When the removal of one surface atom as SiH3(g) on H-passivated 4H-SiC(000-1), one H on each outermost C, after 6.1 H per nm² have been taken up (surface area of 0.98 nm² per cell) is calculated with r2SCAN+rVV10 (remark: not checked against measurements; a rebuilt layer, which a real surface needn't reach; an upper bound; on the hexagonally stacked one of this polytype's two terraces), the ΔE_rem (minimum over sites found, any ligands supplied by the surface) is 3.47 eV.
We ran HSE06//r2SCAN+rVV10 on the removal of one surface atom as GeCl(g) on monolayer Cl-terminated Ge(111) (one Cl per top Ge atom) after uptake of a further 1.6 Cl atoms per nm² (surface area of 1.25 nm² per cell) (remark: not checked against measurements; a rebuilt layer, which a real surface needn't reach; an upper bound) and found that its ΔE_rem (minimum over sites found, any ligands supplied by the surface) is 3.51 eV.
When the removal of one surface atom as SrCl2(g) on rearranged form of hydroxylated tetragonal SrTiO3(001), SrO-ended, with OH that bridge two Sr and lattice OH, after adsorbing 5.0 HCl per nm² (1.21 nm² cell) is calculated with HSE06//r2SCAN+rVV10 (remark: not checked against measurements; a rebuilt layer, which a real surface needn't reach; an upper bound), the ΔE_rem (minimum over sites found, any ligands supplied by the surface) is 3.35 eV.
When the removal of one surface atom as Rh(g) on F-covered Rh(100) at a coverage of 10.5 F atoms/nm², starting from the clean surface (surface area of 1.15 nm² per cell) is calculated with RPBE//r2SCAN+rVV10 (remark: not checked against measurements; an upper bound), the ΔE_rem (minimum over sites found, any ligands supplied by the surface) is 5.01 eV.